Calculated properties

Formula; Symmetry; System; Theory; Remark; Result
bare Mo(110) surface; -; Si atom (bonded to 2 N and 2 C) of intact adsorbed SiMe2(NMe2)2, θ = 0.89 nm⁻²; r2SCAN on r2SCAN+rVV10 geometries; at best metastable, as a reacted form is lower; ground-state partial charge on Si from Bader analysis 2.88 e
solid Os(C7H8)(C6H8) (C7H8 has SMILES Cc1ccccc1, C6H8 has SMILES C1=CCCC=C1); -; molecular crystal, space group P-1, 2 formula units per primitive cell, hypothetical packing copied from the Ru analogue; rev-vdW-DF2; "this method missed its lab check on differences between like compounds; this functional's sublimation energies depend on the pseudopotentials"; "static energy of sublimation ΔE_sub, phonons and molecular vibrations excluded 104.2 kJ/mol; enthalpy of sublimation at 298 K 98.5 kJ/mol; E_coh (relative to isolated molecules at the in-crystal geometry) 106.5 kJ/mol; molecular relaxation energy (gas-phase minimum minus isolated molecule at its crystal geometry) -2.4 kJ/mol"
gaseous Nb(NMe2)3; -; name: tris(dimethylamido)niobium; binary-encounter-Bethe (BEB) theory on Hartree-Fock orbitals with an ωB97M-V threshold; "not checked against measurements; Hartree-Fock's electronic state may differ from DFT's"; "total electron ionization cross section at 50 eV 27.1 Å²; total electron ionization cross section at 70 eV 28.8 Å²; total electron ionization cross section at 100 eV 28.0 Å²; total electron ionization cross section at 200 eV 22.3 Å²; total electron ionization cross section at 500 eV 13.1 Å²; total electron ionization cross section at 1000 eV 7.94 Å²"
the gas-phase reaction AlH2(CH3CH(CH3)O) → AlH(CH3CH(CH3)O) + H; -; -; ωB97M-V//PBE0-D3(BJ); not checked against measurements; enthalpy change for the reaction at 298 K 360.2 kJ/mol
W substituting for one Co atom in the top layer of Co/Si-terminated CoSi2(110); -; -; r2SCAN+rVV10 on rescaled rev-vdW-DF2 geometries; the same calculation in rev-vdW-DF2 missed its lab check on pure metals; energy to replace one cobalt atom with tungsten, using solid tungsten and ferromagnetic solid cobalt as reservoirs 1.86 eV
cubic Mo3Si; Pm-3n; F_i diffusion; RPBE on rescaled r2SCAN geometries; not checked against measurements; "3D migration energy barrier Em without zero-point correction 0.25 eV; activation energy for three-dimensional migration including r2SCAN zero-point energy 0.23 eV"
(Y, Al) co-substituted perovskite SrTiO3 (4 Y on Sr sites and 4 Al on Ti sites per 8 formula units); -; one special quasirandom structure, stress-free, space group P1, pseudo-cubic axes ordered a ≤ b ≤ c; r2SCAN+rVV10; "this method missed its lab check; the cell is polar, so this may be a frozen ferroelectric's response; omits the quantum motion that keeps real SrTiO3 non-polar"; "soft-mode frequency (E ∥ a) 143 cm^-1; soft-mode frequency ωs in the b direction 176 cm^-1; frequency of the c-polarised soft phonon 69 cm^-1; a-axis soft-mode contribution normalized to the a-axis ionic dielectric constant 0.16; soft-mode share of the b-axis lattice permittivity 0.08; soft-mode share of the c-axis lattice permittivity 0.23"
the aqueous cleavage of the Si-O bond of Si(CH3)2(OH)-OSi(OH)3 (a cluster model of a low-k organosilicate) by H3PO4; -; 3 further explicit waters, etchant at 1 mol/L, direct path with no adduct; B3LYP-D4/C-PCM; this method missed its lab check; Gibbs free energy at 25 °C of the upper point relative to the lower point (points taken from the ωB97M-V barrier) 101.0 kJ/mol
B3-type AlN with Cr at 4.17% cation-site occupancy; -; cell and ions relaxed to zero stress, single Al46Cr2N48 SQS cell; DFT-LDA; not checked against measurements; relative energy (wurtzite phase = 0) 38.7 meV per formula unit
gas-phase dissociative electron attachment e⁻ + Ti(iPr)(OMe)3 → Ti(OMe)3⁻ + iPr; -; -; PBE0-D3(BJ)//ωB97X-D3(BJ); not checked against measurements; thermochemical reaction threshold ΔE(0 K) 2.09 eV
dissociative electron ionisation of an isolated NbCl2 molecule giving neutral NbCl, Cl⁺ and 2 outgoing electrons; -; -; B2GP-PLYP-D3(BJ)//ωB97X-D3(BJ); not checked against measurements; thermochemical reaction threshold ΔE(0 K) 18.00 eV
gas-phase unimolecular decomposition of the TaCl4(OAc) cation to TaCl3(OAc) + Cl⁺; -; -; ωB97M-V//ωB97X-D3(BJ); not checked against measurements; energy of dissociation at 0 K 6.77 eV
non-crystalline Ga-Zn oxide of metal composition Ga:Zn = 2:1; -; "O atom (bonded to 2 Ga and 1 Zn; 2.64 Å from the defect) at an O vacancy holding two H (charge 0; as two H on metals; the missing O was bonded to 3 Ga; nearest metals Ga at 1.9 Å, Ga at 2.0 Å, Ga at 2.4 Å, Ga at 3.3 Å and Ga at 3.4 Å)"; HSE06 on r2SCAN geometries; "such values missed their lab check; a learned potential made the glass"; electric quadrupole coupling constant C_Q of the O-17 nucleus 5.35 MHz
the first intermediate in the aqueous cleavage of the Si-N bond of Si(NH2)2F-NHSiH3 (a cluster model of silicon nitride) by H3PO4; -; "3 further explicit waters, etchant at 1 mol/L, associative path; at this point: adduct"; B3LYP-D4/C-PCM; -; "interatomic distance r(Si-N) for the bond to the departing group 1.723 Å; internuclear separation R(Si–O) of the new bond 1.706 Å; angle between the newly bound group and the leaving group at the reaction center 117 °"
disordered RuO2 layer on Ru(0001), with 3.8 OH per nm² (a model of ruthenium's native oxide); -; "tetrakis(dimethylamido)hafnium adsorbed on a full inhibitor layer of aniline (bound by aniline + OH* → C6H6N* + H2O; 3.8 per nm²), less one molecule per cell,, 10 Pa gas pressure, 1.57 nm² cell"; transition-state theory on optB88-vdW//r2SCAN+rVV10; "not checked against measurements; its electronic state is in doubt; one patch of a glass that a learned potential made; with estimated vibrations"; log10 of the equilibrium fractional coverage of the molecular (non-dissociated) precursor state at 250 °C, ignoring its reactions -3.8
the second intermediate in the aqueous cleavage of the Si-O bond of SiF3-OSi(CH3)3 (a cluster model of a silylated oxide or low-k film) by F⁻; -; "3 further explicit waters, etchant at 1 mol/L, associative path; at this point: adduct"; B3LYP-D4/C-PCM; -; interatomic distance r(Si-O) for the bond to the departing group 1.721 Å